PBEsol on HSE06 geometries gives an O vacancy with added 2 H (charge +4; 0.3 Å into the amorphous HfO2 from the interface; nearest its centre are H at 2.2 Å, O at 2.3 Å and O at 2.3 Å) in a stack of amorphous HfO2 on amorphous SiO2 (remark: atoms' shifts narrowly missed their lab check; one small model of the interface; includes a wider rearrangement of the stack; an unsure alignment; the passivant doesn't stay bonded at the defect) an initial-state Hf 4f BE with the defect minus that without it, for one atom 3.5 Å from the defect center of 0.83 eV, an initial-state O 1s BE with the defect minus that without it, for one atom 4.2 Å from the defect center of 0.91 eV, an initial-state Hf 4f BE with the defect minus that without it, for one atom 4.3 Å from the defect center of 0.79 eV, an initial-state Si 2p BE with the defect minus that without it, for one atom 4.6 Å from the defect center of 1.22 eV, an initial-state Hf 4f BE with the defect minus that without it, for one atom 4.7 Å from the defect center of 0.59 eV and an initial-state O 1s BE with the defect minus that without it, for one atom 5.3 Å from the defect center of 0.99 eV.